First-principles data

compound, space group, case, method, theoretical electronic band gap [eV]
SrNiAgGa, R3m, on the lattice of SrNiCuGa, hybrid DFT (HSE06), 0.00